Computed values

## monoclinic arsenic selenide (P21/c, monoclinic), silver on the arsenic site (Ag_As), 4e site, 3-fold Se coordination, ⟨d⟩ = 2.42 Å
DD-RSH-CAM results
remark: less sure for a partly filled d or f shell
(0/2+) level relative to the valence band maximum: 0.63 eV
(0/2+) level's depth below the conduction band minimum: 1.53 eV
(2−/0) level relative to the valence band maximum: 1.35 eV
(2−/0) level's depth below the conduction band minimum: 0.81 eV

## amorphous 1:2:1 indium-gallium-zinc oxide, O atom (bonded to 2 In and 1 Ga; 3.83 Å from the defect) at interstitial H (charge +1; as a hydroxyl; nearest metals Ga at 2.3 Å, Ga at 2.4 Å, In at 2.8 Å, Ga at 2.9 Å and In at 3.0 Å)
r²SCAN results
remark: not checked against measurements; a learned potential made the glass; includes a lasting rearrangement of the glass; without the cell's charged background, about 0.2 eV higher per unit of positive charge; with the core hole its sign may differ
initial-state O 1s binding energy relative to the average for oxygen in the defect-free film: 0.28 eV
O 1s binding energy shift in the initial-state approximation, relative to the same atom without the defect: 0.45 eV

## gaseous HfCl2(NEt2), name: dichloro(diethylamido)hafnium
binary-encounter-Bethe (BEB) theory on G0W0 levels//ωB97X-D3(BJ) results
remark: not checked against measurements
Maxwellian EII rate coefficient at kT_e = 2 eV: 1e-15 m³/s
Maxwellian EII rate coefficient at kT_e = 3 eV: 6.8e-15 m³/s
Maxwellian EII rate coefficient at kT_e = 5 eV: 3.9e-14 m³/s
Maxwellian EII rate coefficient at kT_e = 10 eV: 1.9e-13 m³/s

## Zr on Si's site near the interface of Hf0.5Zr0.5O2/SiO2 on Si(001), 0.8 Å into the amorphous SiO2 from interface 3, the second interface of SiO2 with Hf0.5Zr0.5O2, at a site bonded to 4 O, Fermi level at the VBM of Si, against hcp Zr and Si
HISS results
remark: one site in one model; a hybrid's energy for a metal is a doubtful reference; not checked against measurements
ΔEf, charge state 0: -0.28 eV